Simulation summary

Task: estimate the r2SCAN+rVV10 result for a Mo vacancy near the interface of amorphous SiO2 on monolayer MoS2 (3.1 Å into the monolayer MoS2 from interface 2, at a site bonded to 6 S) (remark: one site in one model; the carrier is trapped on other atoms nearby; the same calculation in HSE06 missed its lab check).
Answer: CTL (-1/-2) referenced to the VBM of single-layer MoS2 1.23 eV